{"compound": "WMoS3Se", "space_group": "C2/m", "method": "r2SCAN+D3(BJ)", "volume [Å³/atom]": 18.6}
{"compound": "BaZn2", "space_group": "Imma", "system": "La substituting for Ba, 1 in 8", "method": "r2SCAN", "density of states within about 0.4 eV of the Fermi level [states/eV per atom]": 0.629}
{"compound": "CaNb₂Ru₃", "space_group": "P4/mmm, tetragonal", "system": "Mo at the Nb position (MoNb), 1 in 8", "method": "HISS", "density of states within about 0.4 eV of the Fermi level [states/eV per atom]": 0.547}
{"compound": "YPd₂Zn₄", "space_group": "P4₂/mnm, tetragonal", "system": "(100) face, 3.7 Å film", "method": "HISS", "work function [eV]": 3.76}
{"compound": "La₂Ti₂SiO₉", "space_group": "C2/m, monoclinic", "system": "Mn at the Ti position (MnTi) (site 1 of 2), 1 in 4", "method": "r2SCAN+rVV10", "remark": "doubtful: it includes the strain energy of another functional's geometry", "substitution energy [eV]": 3.67}
{"compound": "ordered Zr₀.₂₅Ti₀.₇₅V₂", "space_group": "P3m1, trigonal", "system": "Cr at the vanadium position (Cr_{V}) (site 1 of 4), 1 in 24", "method": "PBEsol", "substitution energy [eV]": -0.30}
{"compound": "La₂YB₆", "space_group": "R3̄m, rhombohedral", "method": "PBEsol", "longitudinal speed of sound in a polycrystal [km/s]": 6.526, "transverse speed of sound in a polycrystal [km/s]": 3.927, "elastic Debye temperature [K]": 550.9}
{"compound": "AgBS₂", "system": "(001)-cut slab, about 9 Å thick (on the ordered crystal's own axes), with Se for the outermost S", "method": "PBEsol", "ionization energy [eV]": 5.89}
{"compound": "Li₆LaCeBi₄", "space_group": "C2/m, monoclinic", "method": "HISS", "net moment [μB/atom]": 0.08}
{"compound": "ordered W₀.₅Mo₀.₅Si₀.₅Ge₁.₅", "space_group": "Cm, monoclinic", "method": "MACE-MPA-0 (machine-learned potential)", "bulk modulus [GPa]": 180}
{"compound": "W₂MoN₃", "space_group": "P6̄m2, hexagonal", "method": "WC", "density of states within about 0.4 eV of the Fermi level [states/eV per atom]": 0.526}
{"compound": "Ir₂CoAl", "system": "(112̄0)-cut slab, about 8 Å thick, with Zn for the outermost Al", "method": "r2SCAN", "remark": "doubtful", "work function [eV]": 4.66}
{"compound": "hcp Ag", "space_group": "P63/mmc", "system": "Cu substituting for Ag, 1 in 36", "method": "PBEsol", "substitution energy [eV]": 0.38}
{"compound": "CaGa3Al", "space_group": "I4mm", "system": "Ge substituting for Al, 1 in 9", "method": "optB88-vdW", "density of states within about 0.4 eV of the Fermi level [states/eV per atom]": 0.258}
{"compound": "Zr2TaMoC4", "space_group": "R3m", "system": "(11-20) surface, 6.4 Å film", "method": "PBEsol", "density of states within about 0.2 eV of the Fermi level [states/eV per atom]": 0.439}
{"compound": "RuB", "space_group": "P6₃/mmc, hexagonal", "system": "(101̄0) face, 7.4 Å film", "method": "PBEsol", "work function [eV]": 5.17}
{"compound": "Ti₃TaMo₈", "space_group": "Immm, orthorhombic", "method": "PBEsol", "volume [Å³/atom]": 15.5}
{"compound": "Ga₂AlBAs₄", "space_group": "Cm, monoclinic", "system": "neutral Al-on-B antisite (AlB), 48-atom cell, from the pure elements", "method": "PBEsol", "defect formation energy [eV]": -1.64}
{"compound": "4H-SiC", "space_group": "P63mc", "system": "(10-10) surface, 10.7 Å film, hydrogen-capped", "method": "r2SCAN", "distance between the film's outermost nuclei other than H [Å]": 9.739, "shortest distance between two atoms other than H [Å]": 1.872}
{"compound": "Rh₂CoAl₃", "space_group": "P4/mmm, tetragonal", "system": "neutral missing Al atom (VAl) (14-fold site), 24-atom cell, from the pure elements", "method": "HSE06", "remark": "doubtful: it includes the strain energy of another functional's geometry", "defect formation energy [eV]": 3.54}
{"compound": "PdF₄", "space_group": "I4₁md, tetragonal", "system": "Ag at the Pd position (AgPd), 1 in 8", "method": "r2SCAN+D3(BJ)-ATM", "net spin moment of the cell [μB]": 1, "largest spin moment on one atom [μB]": 0.282}
{"compound": "Pd₇SnP₂", "space_group": "Fmmm, orthorhombic", "method": "r2SCAN", "density of states within about 0.4 eV of the Fermi level [states/eV per atom]": 0.418}
{"compound": "HfCu2", "space_group": "P6/mmm", "system": "(11-20) surface, 6.3 Å film", "method": "PBEsol", "surface energy [J/m2]": 2.24}
{"compound": "CaScPt₂Al", "space_group": "I4̄m2, tetragonal", "system": "neutral missing Al atom (VAl), 45-atom cell", "method": "r2SCAN+SOC", "density of states within about 0.4 eV of the Fermi level [states/eV per atom]": 0.503}